trigonal NaTlZrBr6 (space group P-31c, #163) / r2SCAN+rVV10 / heat of formation: -1.5 eV per atom
trigonal Mg4Ga3 (space group P-3, #147) / r2SCAN / heat of formation: -0.1 eV per atom